DFT results

formula, symmetry, system, theory, remark, result, experiment
ordered Sc0.5In0.5N, "Pmmn, #59", -, LDA, -, electron effective mass m* 0.72 mₑ, -
HfGeO4, Cmmm, "(100) surface, 9.7 Å film", vdW-DF2, -, conduction band minimum below the vacuum level 7.32 eV, -
matlockite-type BaFI, "P4/nmm, #129", -, HSE06@PBE, -, computed band gap 4.82 eV, -
SnCuAg2(1 0 0) surface, "Pmn21, #31", 4.7 Å film, PET-OMat-S (machine-learned potential), -, γ_surf 0.62 J m-2, -
GeSb2Se4, R3m, "sheet, 1 layer", rev-vdW-DF2, -, energy of cleavage 0.37 J m-2, -
SnSi2C3, "Imm2, #44", -, GGA-PBE, -, unit-cell parameter a 3.241 Å; b lattice parameter 9.766 Å; c-axis length 4.621 Å, -
cubic perovskite potassium manganese trifluoride, "Pm-3m, #221", "cesium replacing potassium, 1 in 8", GGA-PBE, -, net spin magnetisation per cell 0.000 μ_B; largest atomic spin magnetic moment 4.822 μ_B, -
diiron arsenide, "P4/nmm, #129", "nickel replacing iron (12-fold site), 1 in 16", GGA-PBEsol, -, ΔE_sub -0.18 eV, -
Ge2SiC(11-20) surface, "P3m1, #156", 7.0 Å film, GGA-PBE, doubtful: it includes the strain energy of another functional's geometry, γ_surf 0.34 J m-2, -
Al6ThLu(11-20) surface, "P-6m2, #187", 6.3 Å film, GGA-PBEsol, -, γ_surf 1.53 J m-2, -
InSc5N6, "C2/m, #12", -, rSCAN, -, computed minimum direct energy gap 0.904 eV, -
Al4P3As, Cm, "(010) surface, 3.9 Å film", PBE0@PBE, -, computed minimum direct energy gap 3.719 eV, -
Cd3SSe2(1 1 0) surface, "Cmc21, #36", 8.5 Å film, GGA-PBE, -, γ_surf 0.25 J m-2, -
Ni3Fe, Cmmm, -, WC, -, electronic density of states near the Fermi level (within about 0.4 eV) 1.021 states/eV per atom; spin polarization around the Fermi energy -62.72 %; largest atomic spin magnetic moment 2.685 μ_B, "Ni3Fe (Cu3Au type, Pm-3m): ordered moment = 2.97 μB (for Fe, ordered, neutron diffraction)"
cubic SrTiO3, Pm-3m, "Sb substituting for Ti, 1 in 7", GGA-PBEsol, doubtful, net spin magnetisation per cell 0.356 μ_B; largest atomic spin magnetic moment 0.055 μ_B, -
ordered Hf0.5Ti0.5Si2, "Amm2, #38", "neutral vacant titanium site, 30-atom cell, from the pure elements", r²SCAN, doubtful: it includes the strain energy of another functional's geometry, energy of formation 2.79 eV, -